{"formula": "aqueous conversion of [Cu(C10H13N2O8)]⁻ (distorted octahedral, doublet, ligand bound by 2 amine N and 4 carboxyl O, protonated at carboxyl O) to [Cu(C10H13N2O8)(H2O)]⁻ (square pyramidal, doublet, ligand bound by 2 amine N and 2 carboxyl O, protonated at carboxyl O)", "case": "balanced by liquid water; ligand, in any protonation state: ethylenediaminetetraacetate", "xc": "LC-ωPBE-D3(BJ)/SMD//B3LYP-D4 with no outer waters", "remark": "not checked against measurements", "ΔG⦵ at 25 °C [kJ/mol]": 17.6}
{"formula": "aqueous conversion of [Zr(C6H5O)(OH)(H2O)6]²⁺ (dodecahedral, singlet, ligand bound by 1 phenolic O) to [Zr(C6H5O)(OH)(H2O)4]²⁺ (octahedral, singlet, ligand bound by 1 phenolic O)", "case": "balanced by liquid water; ligand, in any protonation state: phenolate", "xc": "PBE0-D3(BJ)/SMD//B3LYP-D4 with no outer waters", "remark": "not checked against measurements", "ΔG⦵ at 25 °C [kJ/mol]": -9.6}
{"formula": "aqueous conversion of [Cu(HO2)(H2O2)(O2)(H2O)] (square planar, triplet, ligand bound by 2 O and 1 OH, protonated at O ×2 and coordinated O) to [Cu(HO2)(H2O2)(O2)(H2O)] (square pyramidal, triplet, ligand bound by 3 O and 1 OH, protonated at O ×2 and coordinated O)", "case": "ligand, in any protonation state: peroxide", "xc": "r2SCAN-D4/SMD//B3LYP-D4 with no outer waters", "remark": "not checked against measurements; a ligand is largely a radical, so the oxidation state is only formal", "ΔG⦵ at 25 °C [kJ/mol]": -3.7}
{"formula": "the aqueous conversion of [TaO(H2SiO4)(OH)3(H2O)]²⁻ (distorted octahedral, singlet, ligand bound by 1 O, protonated at O ×2) to [TaO(H2SiO4)(OH)3]²⁻ (octahedral, singlet, ligand bound by 2 O, protonated at O ×2)", "case": "balanced by liquid water; ligand, in any protonation state: silicate", "xc": "LC-ωPBE-D3(BJ)/SMD//B3LYP-D4 with no outer waters", "remark": "not checked against measurements", "ΔG⦵ at 25 °C [kJ/mol]": -0.8}
{"formula": "aqueous conversion of [Sn(HPO4)(OH)(H2O)]⁻ (distorted trigonal pyramidal, singlet, ligand bound by 1 phosphoryl O, protonated at phosphoryl O) to [Sn(HPO4)(OH)]⁻ (trigonal pyramidal, singlet, ligand bound by 2 phosphoryl O, protonated at phosphoryl O)", "case": "balanced by liquid water; ligand, in any protonation state: phosphate", "xc": "LC-ωPBE-D3(BJ)/SMD//B3LYP-D4 with no outer waters", "remark": "not checked against measurements", "ΔG⦵ at 25 °C [kJ/mol]": 6.0}
{"formula": "aqueous conversion of [Ba(H3SiO4)(H2O)8]⁺ (capped square antiprismatic, singlet, ligand bound by 1 OH, protonated at O ×2 and coordinated O) to [Ba(H3SiO4)(H2O)6]⁺ (dodecahedral, singlet, ligand bound by 1 O and 1 OH, protonated at O ×2 and coordinated O)", "case": "balanced by liquid water; ligand, in any protonation state: silicate", "xc": "ωB97M-V/SMD//B3LYP-D4 with no outer waters", "remark": "not checked against measurements", "ΔG⦵ at 25 °C [kJ/mol]": 0.7}
{"formula": "aqueous conversion of [Mn(CH2N5)(OH)(H2O)4] (distorted octahedral, sextet, ligand bound by 1 ring N) to [Mn(CH2N5)(OH)(H2O)2] (tetrahedral, sextet, ligand bound by 1 ring N)", "case": "balanced by liquid water; ligand, in any protonation state: 5-aminotetrazolate", "xc": "PBE0-D3(BJ)/SMD//B3LYP-D4 with no outer waters", "remark": "not checked against measurements", "ΔG⦵ at 25 °C [kJ/mol]": -4.6}
{"formula": "the aqueous conversion of [As(C3H2O4)(OH)2]⁻ (seesaw, singlet, ligand bound by 2 carboxyl O) to [As(C3H2O4)(OH)2]⁻ (trigonal pyramidal, singlet, ligand bound by 1 carboxyl O)", "case": "ligand, in any protonation state: malonate", "xc": "PBE0-D3(BJ)/SMD//B3LYP-D4 with no outer waters", "remark": "not checked against measurements", "ΔG⦵ at 25 °C [kJ/mol]": 5.2}
{"formula": "the aqueous conversion of [Ge(C3H2O4)(H2O)] (trigonal pyramidal, singlet, ligand bound by 2 carboxyl O) to [Ge(C3H3O4)(OH)(H2O)] (trigonal pyramidal, singlet, ligand bound by 1 carboxyl O, protonated at carboxyl O)", "case": "balanced by liquid water; ligand, in any protonation state: malonate", "xc": "PBE0-D3(BJ)/SMD//B3LYP-D4 with no outer waters", "remark": "not checked against measurements", "ΔG⦵ at 25 °C [kJ/mol]": 14.1}
{"formula": "aqueous conversion of [Si(C3H2O4)2(OH)2]²⁻ (octahedral, singlet, ligand bound by 4 carboxyl O) to [Si(C3H2O4)(C3H3O4)(OH)3]²⁻ (trigonal bipyramidal, singlet, ligand bound by 2 carboxyl O, protonated at carboxyl O)", "case": "balanced by liquid water; ligand, in any protonation state: malonate", "xc": "PBE0-D3(BJ)/SMD//B3LYP-D4 with no outer waters", "remark": "not checked against measurements", "ΔG⦵ at 25 °C [kJ/mol]": 11.1}
{"formula": "aqueous conversion of [Fe(C6H6NO6)(H2O)2] (distorted octahedral, sextet, ligand bound by 1 amine N and 3 carboxyl O) to [Fe(C6H6NO6)(H2O)] (trigonal bipyramidal, sextet, ligand bound by 1 amine N and 3 carboxyl O)", "case": "balanced by liquid water; ligand, in any protonation state: nitrilotriacetate", "xc": "PBE0-D3(BJ)/SMD//B3LYP-D4 with no outer waters", "remark": "not checked against measurements", "ΔG⦵ at 25 °C [kJ/mol]": 9.8}
{"formula": "the aqueous conversion of [Pb(C3H2O4)(OH)(H2O)4]⁻ (pentagonal pyramidal, singlet, ligand bound by 1 carboxyl O) to [Pb(C3H2O4)(OH)(H2O)2]⁻ (seesaw, singlet, ligand bound by 1 carboxyl O)", "case": "balanced by liquid water; ligand, in any protonation state: malonate", "xc": "ωB97M-V/SMD//B3LYP-D4 with 12 explicit outer waters and a learned potential's vibrations", "remark": "not checked against measurements; unsure by about 10 kJ/mol", "ΔG⦵ at 25 °C [kJ/mol]": 15.0}